{"formula": "low-density non-crystalline InGaZnO4 (mass density 5.24 g/cm³)", "case": "O atom (bonded to 2 In and 1 Ga at 1.83 to 2.10 Å), sample 8, generated by quenching, no defect introduced", "xc": "r²SCAN", "remark": "such values missed their lab check; a learned potential made the glass", "¹⁷O quadrupolar coupling constant C_Q [MHz]": 5.37, "quadrupolar asymmetry": 0.42}